## gas-phase oxidative addition CuCp + NH3 → CuH(NH2)Cp
ωB97X-D3(BJ) results
remark: a species has a lower, rearranged form; a species is a high-lying triplet, not what would really form
Hirshfeld atomic charge q(Cu) in the product: 0.46 e

## gas-phase oxidative addition Cu(hfac) + H2 → CuH2(hfac), hfac: hexafluoroacetylacetonate
ωB97X-D3(BJ) results
remark: a species has a lower, rearranged form; a species is a high-lying triplet, not what would really form
Hirshfeld atomic charge q(Cu) in the product: 0.54 e